Calculated properties

Q: What does r2SCAN give for Zn3Fe2GeS8 in Pc?
A: The shear modulus is 24 GPa and the elastic modulus is 60 GPa.

Q: What does r2SCAN give for ZnCo2B in No. 187?
A: The shear modulus is 90 GPa and the elastic modulus is 232 GPa.

Q: What does r2SCAN give for NiAl3O6 in P1?
A: The shear modulus is 133.5 GPa and the elastic modulus is 339 GPa.

Task: estimate the r2SCAN result for LaPt in No. 63.
Answer: shear modulus 22 GPa and elastic modulus 61 GPa

Task: estimate the r2SCAN+rVV10 result for BaMgSe$_{2}$ in No. 62.
Answer: shear modulus 25 GPa and elastic modulus 63 GPa

Q: What does r2SCAN+rVV10 give for Cs$_{5}$InTe$_{4}$ in No. 23?
A: The shear modulus is 4 GPa and the elastic modulus is 10 GPa.

Task: estimate the r2SCAN result for NaSc3Ti5V6N15 in C2.
Answer: shear modulus 174 GPa and elastic modulus 420 GPa

Task: estimate the r2SCAN result for Li2Mn3Al3B16 in P6/mmm.
Answer: shear modulus 134 GPa and elastic modulus 319 GPa

Experiment gives LaFeO3 (Pnma) a Young's modulus of 213 GPa (ceramic).
Q: What does r2SCAN give for orthorhombic LaFeO$_{3}$?
A: The shear modulus is 81 GPa and the elastic modulus is 211 GPa.

Q: What does r2SCAN give for MnRuAs in No. 189?
A: The shear modulus is 74 GPa and the elastic modulus is 195 GPa.

Q: What does r2SCAN give for Mg$_{4}$Co$_{2}$Pd$_{5}$Sb$_{4}$ in No. 111?
A: The shear modulus is 34 GPa and the elastic modulus is 91 GPa.

Task: estimate the r2SCAN result for Ti2Ni2In in P4/mbm.
Answer: shear modulus 73 GPa and elastic modulus 188 GPa